{"formula": "amorphous mixed oxide of indium, gallium and zinc in the atomic proportions 1:1:4", "case": "O atom (bonded to 1 Ga and 2 Zn; 3.86 Å from the defect) at an O vacancy (charge 0; the missing O was bonded to 3 Zn; nearest metals Zn at 1.6 Å, Zn at 1.7 Å, Zn at 2.1 Å, Zn at 3.0 Å and Zn at 3.0 Å)", "xc": "LAK on r2SCAN geometries", "remark": "such values missed their lab check; a learned potential made the glass", "C_Q(¹⁷O) [MHz]": 5.54}
{"formula": "amorphous oxide of In and Ga in the atomic ratio 1:5", "case": "O atom (bonded to 2 Ga; to 3 Ga without the defect; 3.04 Å from the defect) at interstitial H (charge +1; as a hydroxyl; nearest metals Ga at 2.3 Å, Ga at 2.5 Å, Ga at 2.5 Å, Ga at 2.7 Å and Ga at 3.2 Å)", "xc": "LAK on r2SCAN geometries", "remark": "such values missed their lab check; a learned potential made the glass", "C_Q(¹⁷O) [MHz]": -5.23}
{"formula": "amorphous mixed oxide of indium, gallium and zinc in the atomic proportions 1:2:1", "case": "O atom (bonded to 1 In and 2 Ga at 1.83 to 2.14 Å) (the higher in coupling of 2 such), defect-free, quenched sample 6", "xc": "r2SCAN", "remark": "such values missed their lab check; a learned potential made the glass", "C_Q(¹⁷O) [MHz]": 4.76, "asymmetry parameter η of the electric field gradient tensor": 0.38}
{"formula": "amorphous mixed oxide of indium, gallium and zinc in the atomic proportions 3:1:2", "case": "O atom (bonded to 3 In and 1 Zn; 2.88 Å from the defect) at an O vacancy holding two H (charge +2; as one H on metal and a hydroxyl; the missing O was bonded to 4 In; nearest metals In at 2.1 Å, In at 2.3 Å, In at 2.3 Å, In at 2.6 Å and Ga at 3.5 Å)", "xc": "HSE06 on r2SCAN geometries", "remark": "such values missed their lab check; a learned potential made the glass", "C_Q(¹⁷O) [MHz]": 4.08}
{"formula": "amorphous oxide of In and Ga in the atomic ratio 1:2", "case": "O atom (bonded to 3 Ga; 3.66 Å from the defect) at an O vacancy (charge +2; the missing O was bonded to 1 In and 2 Ga; nearest metals Ga at 2.1 Å, In at 2.1 Å, Ga at 2.2 Å, Ga at 2.6 Å and Ga at 3.4 Å)", "xc": "r2SCAN", "remark": "such values missed their lab check; a learned potential made the glass", "C_Q(¹⁷O) [MHz]": 5.66, "asymmetry parameter η of the electric field gradient tensor": 0.45}
{"formula": "amorphous oxide of In and Zn in the atomic ratio 1:1", "case": "O atom (bonded to 2 In and 2 Zn; to 1 In and 2 Zn without the defect; 2.86 Å from the defect) at interstitial H (charge -1; as H on metal; nearest metals In at 1.8 Å, In at 1.9 Å, Zn at 2.9 Å, Zn at 3.0 Å and Zn at 3.2 Å)", "xc": "HSE06 on r2SCAN geometries", "remark": "such values missed their lab check; a learned potential made the glass; usually not the lowest form at this charge", "C_Q(¹⁷O) [MHz]": -1.31}
{"formula": "amorphous oxide of Ga and Zn in the atomic ratio 1:1", "case": "O atom (bonded to 2 Ga and 1 Zn at 1.82 to 1.95 Å) (the higher in coupling of 2 such), defect-free, quenched sample 6", "xc": "r2SCAN", "remark": "such values missed their lab check; a learned potential made the glass", "C_Q(¹⁷O) [MHz]": 6.36, "asymmetry parameter η of the electric field gradient tensor": 0.14}
{"formula": "amorphous In-Ga-Zn oxide (In:Ga:Zn = 1:4:1)", "case": "O atom (bonded to 3 Ga; 2.56 Å from the defect) at an O vacancy holding one H (charge +1; as H on metal; the missing O was bonded to 2 Ga and 1 Zn; nearest metals Zn at 1.6 Å, Ga at 1.7 Å, Ga at 3.1 Å, Ga at 3.1 Å and Ga at 3.3 Å)", "xc": "r2SCAN", "remark": "such values missed their lab check; a learned potential made the glass", "C_Q(¹⁷O) [MHz]": 5.45, "asymmetry parameter η of the electric field gradient tensor": 0.38}
{"formula": "In2O3 (amorphous)", "case": "O atom (bonded to 3 In at 2.00 to 2.11 Å), defect-free, quenched sample 7", "xc": "r2SCAN", "remark": "such values missed their lab check; a learned potential made the glass", "C_Q(¹⁷O) [MHz]": 5.22, "asymmetry parameter η of the electric field gradient tensor": 0.77}
{"formula": "amorphous In-Ga oxide (In:Ga = 1:1)", "case": "O atom (bonded to 3 In and 1 Ga; 2.18 Å from the defect) at an O vacancy (charge +2; the missing O was bonded to 3 In and 1 Ga; nearest metals In at 2.0 Å, In at 2.1 Å, Ga at 2.3 Å, In at 2.5 Å and Ga at 3.3 Å)", "xc": "r2SCAN", "remark": "such values missed their lab check; a learned potential made the glass", "C_Q(¹⁷O) [MHz]": 2.89, "asymmetry parameter η of the electric field gradient tensor": 0.65}
{"formula": "amorphous In-Ga-Zn oxide (In:Ga:Zn = 3:2:1)", "case": "O atom (bonded to 3 In and 1 Zn; 3.57 Å from the defect) at an O vacancy with one H 2.9 Å away (charge -1; as H on metal; the missing O was bonded to 1 In, 1 Ga and 2 Zn; the metals nearest to the vacant site are Ga at 1.7 Å, In at 1.9 Å, Zn at 2.2 Å, Zn at 2.3 Å and In at 3.6 Å)", "xc": "LAK on r2SCAN geometries", "remark": "such values missed their lab check; a learned potential made the glass; it may ionize in a larger cell; metals trap two of the electrons, and in HSE06 such forms are almost never as stable as charge +1", "C_Q(¹⁷O) [MHz]": 2.05}
{"formula": "amorphous oxide of In and Zn in the atomic ratio 1:3", "case": "O atom (neighbours In at 2.06 Å (which has 6 O), In at 2.07 Å (6 O), In at 2.08 Å (6 O); 3.86 Å from the defect) at an O vacancy holding one H (charge -1; as H on metal; the missing O was bonded to 1 In and 3 Zn; nearest metals Zn at 1.9 Å, Zn at 2.1 Å, Zn at 2.1 Å, In at 2.2 Å and Zn at 3.1 Å)", "xc": "r2SCAN", "remark": "such values missed their lab check; a learned potential made the glass; it may ionize in a larger cell; metals trap two of the electrons, and in HSE06 such forms are almost never as stable as charge +1", "C_Q(¹⁷O) [MHz]": 4.40, "asymmetry parameter η of the electric field gradient tensor": 0.81}
{"formula": "amorphous In-Ga-Zn oxide (In:Ga:Zn = 2:3:1)", "case": "O atom (bonded to 1 In and 3 Ga; 3.67 Å from the defect) at an O vacancy (charge +2; the missing O was bonded to 2 In, 1 Ga and 1 Zn; nearest metals In at 2.1 Å, Ga at 2.2 Å, In at 2.3 Å, Zn at 2.6 Å and In at 3.2 Å)", "xc": "r2SCAN", "remark": "such values missed their lab check; a learned potential made the glass", "C_Q(¹⁷O) [MHz]": 1.99, "asymmetry parameter η of the electric field gradient tensor": 0.66}
{"formula": "amorphous mixed oxide of indium, gallium and zinc in the atomic proportions 1:3:2", "case": "O atom (bonded to 2 In and 1 Ga at 1.83 to 2.15 Å), defect-free, quenched sample 6", "xc": "r2SCAN", "remark": "such values missed their lab check; a learned potential made the glass", "C_Q(¹⁷O) [MHz]": 6.53, "asymmetry parameter η of the electric field gradient tensor": 0.42}
{"formula": "amorphous In-Ga oxide (In:Ga = 3:1)", "case": "O atom (bonded to 2 In and 1 Ga; 2.87 Å from the defect) at interstitial H (charge -1; as H on metal; nearest metals In at 1.8 Å, In at 1.9 Å, Ga at 2.8 Å, In at 3.1 Å and In at 3.4 Å)", "xc": "LAK on r2SCAN geometries", "remark": "such values missed their lab check; a learned potential made the glass; usually not the lowest form at this charge", "C_Q(¹⁷O) [MHz]": 5.41}
{"formula": "Ga2O3 (amorphous)", "case": "O atom (bonded to 3 Ga; 2.79 Å from the defect) (the higher in coupling of 2 such) at an O vacancy holding one H (charge +1; as H on metal; the missing O was bonded to 3 Ga; nearest metals Ga at 1.9 Å, Ga at 2.2 Å, Ga at 2.2 Å, Ga at 3.2 Å and Ga at 3.4 Å)", "xc": "HSE06 on r2SCAN geometries", "remark": "such values missed their lab check; a learned potential made the glass", "C_Q(¹⁷O) [MHz]": 6.64}
{"formula": "amorphous oxide of In and Ga in the atomic ratio 2:1", "case": "O atom (bonded to 1 In and 2 Ga; 3.36 Å from the defect) at an O vacancy holding one H (charge -1; as H on metal; the missing O was bonded to 1 In and 2 Ga; nearest metals Ga at 1.7 Å, Ga at 1.9 Å, In at 1.9 Å, In at 3.2 Å and In at 3.3 Å)", "xc": "HSE06 on r2SCAN geometries", "remark": "such values missed their lab check; a learned potential made the glass; it may ionize in a larger cell; metals trap two of the electrons, and in HSE06 such forms are almost never as stable as charge +1", "C_Q(¹⁷O) [MHz]": 5.77}
{"formula": "amorphous In-Zn oxide (In:Zn = 1:5)", "case": "O atom (bonded to 4 Zn; 2.91 Å from the defect) at an O vacancy holding two H (charge +2; as one H on metal and a hydroxyl; the missing O was bonded to 2 In and 2 Zn; nearest metals Zn at 1.8 Å, In at 2.4 Å, In at 2.4 Å, Zn at 2.8 Å and Zn at 3.6 Å)", "xc": "LAK on r2SCAN geometries", "remark": "such values missed their lab check; a learned potential made the glass", "C_Q(¹⁷O) [MHz]": -1.74}
{"formula": "amorphous mixed oxide of indium, gallium and zinc in the atomic proportions 1:3:6", "case": "O atom (bonded to 1 Ga and 2 Zn; 2.89 Å from the defect) at interstitial H (charge -1; as H on metal; nearest metals Zn at 1.6 Å, Zn at 1.7 Å, Zn at 2.9 Å, Zn at 3.1 Å and Zn at 3.2 Å)", "xc": "HSE06 on r2SCAN geometries", "remark": "such values missed their lab check; a learned potential made the glass; usually not the lowest form at this charge; includes a lasting rearrangement of the glass", "C_Q(¹⁷O) [MHz]": 4.68}
{"formula": "amorphous oxide of Ga and Zn in the atomic ratio 2:1", "case": "O atom (bonded to 2 Ga and 1 Zn; 2.82 Å from the defect) at an O vacancy holding one H (charge +1; as H on metal; the missing O was bonded to 3 Ga; nearest metals Ga at 1.8 Å, Ga at 1.9 Å, Ga at 2.9 Å, Ga at 3.5 Å and Zn at 3.5 Å)", "xc": "r2SCAN", "remark": "such values missed their lab check; a learned potential made the glass", "C_Q(¹⁷O) [MHz]": 5.78, "asymmetry parameter η of the electric field gradient tensor": 0.35}
{"formula": "amorphous In-Ga-Zn oxide (In:Ga:Zn = 4:1:1)", "case": "O atom (bonded to 2 In and 1 Ga; 2.73 Å from the defect) at an O vacancy holding one H (charge -1; as H on metal; the missing O was bonded to 3 In and 1 Zn; nearest metals In at 1.9 Å, Zn at 2.2 Å, In at 2.3 Å, In at 2.5 Å and Ga at 3.2 Å)", "xc": "HSE06 on r2SCAN geometries", "remark": "such values missed their lab check; a learned potential made the glass; it may ionize in a larger cell; metals trap two of the electrons, and in HSE06 such forms are almost never as stable as charge +1", "C_Q(¹⁷O) [MHz]": 4.26}
{"formula": "amorphous mixed oxide of indium, gallium and zinc in the atomic proportions 10:1:1", "case": "O atom (bonded to 4 In at 2.11 to 2.39 Å), defect-free, quenched sample 5", "xc": "HSE06 on r2SCAN geometries", "remark": "such values missed their lab check; a learned potential made the glass", "C_Q(¹⁷O) [MHz]": 4.40}
{"formula": "amorphous oxide of In and Zn in the atomic ratio 2:1", "case": "O atom (bonded to 3 In and 1 Zn at 1.98 to 2.59 Å), defect-free, quenched sample 4", "xc": "r2SCAN", "remark": "such values missed their lab check; a learned potential made the glass", "C_Q(¹⁷O) [MHz]": -2.21, "asymmetry parameter η of the electric field gradient tensor": 0.25}
{"formula": "non-crystalline InGaZnO4 formed by cooling at 270 kelvin per picosecond", "case": "O atom (bonded to 2 Ga and 1 Zn; 2.99 Å from the defect) at an O vacancy with one H 3.5 Å away (charge -1; as H on metal; the missing O was bonded to 1 In and 3 Zn; the metals nearest to the vacant site are In at 1.6 Å, In at 1.8 Å, Zn at 2.0 Å, Zn at 3.6 Å and In at 3.9 Å)", "xc": "HSE06 on r2SCAN geometries", "remark": "such values missed their lab check; a learned potential made the glass; metals trap two of the electrons, and in HSE06 such forms are almost never as stable as charge +1; includes a lasting rearrangement of the glass", "C_Q(¹⁷O) [MHz]": -3.21}
{"formula": "amorphous In-Ga-Zn oxide (In:Ga:Zn = 3:1:1)", "case": "O atom (bonded to 2 In, 1 Ga and 1 Zn; to 1 In, 1 Ga and 1 Zn without the defect; 3.42 Å from the defect) at interstitial H (charge -1; as a hydroxyl; nearest metals Ga at 2.4 Å, Zn at 2.5 Å, In at 2.6 Å, In at 2.8 Å and In at 2.9 Å)", "xc": "HSE06 on r2SCAN geometries", "remark": "such values missed their lab check; a learned potential made the glass; it may ionize in a larger cell; metals trap two of the electrons, and in HSE06 such forms are almost never as stable as charge +1; includes a lasting rearrangement of the glass", "C_Q(¹⁷O) [MHz]": 4.22}
{"formula": "amorphous Ga-Zn oxide (Ga:Zn = 1:2)", "case": "O atom (bonded to 4 Zn at 1.95 to 2.03 Å), defect-free, quenched sample 6", "xc": "HSE06 on r2SCAN geometries", "remark": "such values missed their lab check; a learned potential made the glass", "C_Q(¹⁷O) [MHz]": -1.56}
{"formula": "amorphous mixed oxide of indium, gallium and zinc in the atomic proportions 1:1:2", "case": "O atom (bonded to 1 In, 1 Ga and 1 Zn at 1.82 to 2.11 Å), defect-free, quenched sample 7", "xc": "HSE06 on r2SCAN geometries", "remark": "such values missed their lab check; a learned potential made the glass", "C_Q(¹⁷O) [MHz]": 5.00}
{"formula": "amorphous mixed oxide of indium, gallium and zinc in the atomic proportions 2:1:3", "case": "O atom (bonded to 2 In, 1 Ga and 1 Zn; 3.36 Å from the defect) at an O vacancy (charge 0; the missing O was bonded to 2 In and 1 Zn; nearest metals In at 2.0 Å, Zn at 2.3 Å, In at 2.6 Å, Zn at 2.6 Å and In at 3.0 Å)", "xc": "LAK on r2SCAN geometries", "remark": "such values missed their lab check; a learned potential made the glass; it may ionize in a larger cell", "C_Q(¹⁷O) [MHz]": -2.58}
{"formula": "amorphous mixed oxide of indium, gallium and zinc in the atomic proportions 2:1:1", "case": "O atom (bonded to 3 In and 1 Zn; 2.78 Å from the defect) at an O vacancy (charge +2; the missing O was bonded to 2 In, 1 Ga and 1 Zn; nearest metals In at 2.1 Å, Ga at 2.4 Å, In at 2.7 Å, Zn at 2.7 Å and In at 3.5 Å)", "xc": "LAK on r2SCAN geometries", "remark": "such values missed their lab check; a learned potential made the glass; the sign means little, as η is near 1", "C_Q(¹⁷O) [MHz]": 1.86}
{"formula": "amorphous oxide of Ga and Zn in the atomic ratio 1:5", "case": "O atom (bonded to 1 Ga and 2 Zn; 2.68 Å from the defect) at interstitial H (charge -1; as a hydroxyl; nearest metals Zn at 2.4 Å, Zn at 2.4 Å, Zn at 2.5 Å, Ga at 2.6 Å and Zn at 2.8 Å)", "xc": "LAK on r2SCAN geometries", "remark": "such values missed their lab check; a learned potential made the glass; metals trap two of the electrons, and in HSE06 such forms are almost never as stable as charge +1", "C_Q(¹⁷O) [MHz]": 3.97}
{"formula": "amorphous oxide of In and Zn in the atomic ratio 5:1", "case": "O atom (bonded to 3 In at 2.05 to 2.13 Å), defect-free, quenched sample 3", "xc": "r2SCAN", "remark": "such values missed their lab check; a learned potential made the glass", "C_Q(¹⁷O) [MHz]": 3.89, "asymmetry parameter η of the electric field gradient tensor": 0.58}
{"formula": "amorphous oxide of In and Zn in the atomic ratio 1:2", "case": "O atom (bonded to 2 In and 1 Zn; 2.80 Å from the defect) at an O vacancy with one H 2.6 Å away (charge -1; as H on metal; the missing O was bonded to 2 In and 1 Zn; the metals nearest to the vacant site are Zn at 1.7 Å, In at 1.7 Å, In at 1.9 Å, In at 3.2 Å and Zn at 3.7 Å)", "xc": "LAK on r2SCAN geometries", "remark": "such values missed their lab check; a learned potential made the glass; metals trap two of the electrons, and in HSE06 such forms are almost never as stable as charge +1", "C_Q(¹⁷O) [MHz]": 5.41}